initially clean Al(100) surface with F at a coverage of 12.6 × 10¹⁴ cm⁻², recoil ejection of F from the surface, outermost surface F, 2-fold coordinated to Al, kicked straight out along the normal, lateral cell area 1.27 nm², 0 K / r²SCAN molecular dynamics (remark: not checked against measurements; the fragment may still share charge with the slab where its flight was stopped) / estimated outward kinetic energy of the ejected F atom after a recoil of 9.717 eV 0.29 eV
initially clean Mo(110) surface with F at a coverage of 1.2 × 10¹⁴ cm⁻², recoil ejection of F from the surface, outermost surface F, 3-fold coordinated to Mo, kicked straight out along the normal, lateral cell area 0.84 nm², 0 K / r²SCAN molecular dynamics (remark: not checked against measurements) / estimated outward kinetic energy of the ejected F atom after a recoil of 7.593 eV 2.33 eV
aminated monoclinic HfO2(001), with 3.8 bridging NH2 and 3.8 bridging OH per nm², then modified (added HF: 5.7 per nm²), recoil ejection of F from the surface, outward normal impulse on the fluorine atom, bound to 1 surface hafnium atom and recessed 2.32 Å from the highest atom, 1.06 nm² simulation cell at 0 K / r²SCAN molecular dynamics (remark: not checked against measurements) / estimated outward kinetic energy of the ejected F atom after a recoil of 9.191 eV 0.73 eV / estimated outward kinetic energy of the ejected F atom after a recoil of 10.58 eV 2.02 eV